DFT results

crystal	space group	case	theory	result
In8As3Sb5	Cm	-	PBEsol	calculated bandgap 0.00 eV
magnesium diboride	-	(10-11) film, t ≈ 11 Å, outermost Mg atoms replaced with Al	LDA	work function φ 4.59 eV